Calculated properties

| Compound | Symmetry | System | Method | Remark | Strain normal to the (0001) plane [%] |
|---|---|---|---|---|---|
| rhombohedral ordered HgSe0.8Te0.2 | R3m | ε_biax = -3% in the (0001) plane | r2SCAN meta-GGA | - | 2.789 |
| trigonal CuAlF6 | P-3 | ε_biax = -0.8% in the (0001) plane | GGA-PBEsol | doubtful | 0.461 |
| CrVZrN3 | P3m1 | +0.75% biaxial strain in the (0001) plane | GGA-PBEsol | - | -0.611 |
| rhombohedral Ge2MnTe4 | R-3m | ε_biax = +1.5% in the (0001) plane | r2SCAN+rVV10 | - | -1.174 |